At the rev-vdW-DF2//r2SCAN+rVV10 level, the reaction H2 → H* + H* (dissociative adsorption) on (0001)-oriented Ru surface carrying 25% of a monolayer of O in hcp hollows with 2×2 ordering (cell cross-section 1.01 nm² parallel to the surface) (remark: not checked against measurements) shows an energy of adsorption before reaction, with negative values for bound states of -0.54 eV, a reaction energy with the separated reactants as the zero of energy, to the product of -0.56 eV and a reaction energy ΔE, separated reactants → product, at the most favorable site found of -0.69 eV.